Computed values

RPBE run on TiCoCu2 (Pmmm, orthorhombic) (remark: doubtful: the average over energy may be far from the value at the Fermi level itself, and can even change the other way) finished: density of states N(E) averaged over approximately E_F ± 0.2 eV = 0.610 states/eV per atom